Simulation summary

Crystal & Space group & Method & Remark & Formation energy per atom [eV atom⁻¹] & experimental value \\
\hline
Sn$_{2}$CdPbTeSe$_{3}$ & C2, monoclinic & LDA & doubtful: it includes the strain energy of another functional's geometry & -0.42 & - \\
CdPbSTe & R3m, rhombohedral & MS1 & - & -0.35 & - \\
Mo$_{2}$Ta & Cmmm, orthorhombic & SevenNet-l3i5 (machine-learned potential) & - & -0.19 & - \\
InMoN2 & R-3m & MACE-MPA-0 (machine-learned potential) & - & 0.11 & - \\
YLiCs$_{2}$I$_{6}$ & Fm-3m, cubic & r²SCAN & - & -1.83 & - \\
PbO$_{2}$ & Fm-3m, cubic & PBEsol & - & -0.84 & PbO2 (β, tetragonal, P42/mnm): formation enthalpy = -276.6 kJ/mol (298 K) \\
CaO$_{2}$ & Pa-3, cubic & r²SCAN+D4 & - & -2.17 & CaO2 (CaC2 type, I4/mmm): formation enthalpy = -157.5 kcal/mol (298 K) \\
AlNaSiO$_{4}$ & C2, monoclinic & SevenNet-l3i5 (machine-learned potential) & - & -2.71 & Na2Al2Si2O8 (phase not stated): formation enthalpy = -1006.2 kcal/mol (298 K, crystalline, not glass) \\